Crystal; Symmetry; Case; Method; Result
BaRhZn2; R3m, #160; in the unit cell of BaRhCu2; DFT-PBEsol; "ab-plane ρ × λ 16.70 10⁻¹⁶ Ω m²; ρλ along the c-axis 35.37 10⁻¹⁶ Ω m²"
AuPd3; I4/mmm, #139; -; DFT-r2SCAN; "ab-plane ρ × λ 7.875 10⁻¹⁶ Ω m²; ρλ along the c-axis 8.200 10⁻¹⁶ Ω m²"
Sr2Au; I4/mmm, #139; -; DFT-PBEsol; "ab-plane ρ × λ 14.89 10⁻¹⁶ Ω m²; ρλ along the c-axis 16.02 10⁻¹⁶ Ω m²; VRH Poisson's ratio 0.278; speed of sound (longitudinal, polycrystalline) 2.667 km/s; polycrystalline shear wave velocity 1.480 km/s; θ_D from the mean sound velocity 151.2 K"
BaCd2PtSi; I4mm; -; DFT-PBEsol; "ab-plane ρ × λ 21.89 10⁻¹⁶ Ω m²; ρλ along the c-axis 13.70 10⁻¹⁶ Ω m²; VRH Poisson's ratio 0.330; speed of sound (longitudinal, polycrystalline) 3.541 km/s; polycrystalline shear wave velocity 1.784 km/s; θ_D from the mean sound velocity 209.7 K"
AgCu2Al; P4/mmm; -; DFT-r2SCAN; "ab-plane ρ × λ 8.104 10⁻¹⁶ Ω m²; ρλ along the c-axis 7.375 10⁻¹⁶ Ω m²"
Ca2Rh3Al; R-3m, #166; -; DFT-PBEsol; "ab-plane ρ × λ 17.14 10⁻¹⁶ Ω m²; ρλ along the c-axis 15.89 10⁻¹⁶ Ω m²; VRH Poisson's ratio 0.321; speed of sound (longitudinal, polycrystalline) 5.239 km/s; polycrystalline shear wave velocity 2.691 km/s; θ_D from the mean sound velocity 346.2 K"
CaRu2BGe2; P4/mmm, #123; -; DFT-PBEsol; "ab-plane ρ × λ 18.61 10⁻¹⁶ Ω m²; ρλ along the c-axis 15.67 10⁻¹⁶ Ω m²; VRH Poisson's ratio 0.257; speed of sound (longitudinal, polycrystalline) 6.088 km/s; polycrystalline shear wave velocity 3.482 km/s; θ_D from the mean sound velocity 461.5 K"
ordered Pt2Ge0.5Si0.5; P4/mmm, #123; -; DFT-PBEsol; "ab-plane ρ × λ 18.07 10⁻¹⁶ Ω m²; ρλ along the c-axis 6.625 10⁻¹⁶ Ω m²; VRH Poisson's ratio 0.362; speed of sound (longitudinal, polycrystalline) 4.412 km/s; polycrystalline shear wave velocity 2.051 km/s; θ_D from the mean sound velocity 273.5 K"